| Crystal | Symmetry | Functional | Calculated band gap E$_g$ [eV] |
|---|---|---|---|
| LiAuO$_2$ | I4$_1$22 | HSE | 3.24 |